First-principles data

formula	symmetry	theory	remark	energy of formation [eV/atom]
CdHg5S6	P31m	PET-OMat-S+D3(BJ) (machine-learned potential)	-	-0.3
Na4ZnHg3As4	I-42m	r2SCAN+SOC	doubtful: it includes the strain energy of another functional's geometry	-0.3
Si5C	I-4m2	DFT-r2SCAN	-	0.2
ordered In0.4Ga0.2Al0.4N	Imm2	DFT (LDA)	doubtful: it includes the strain energy of another functional's geometry	-1.0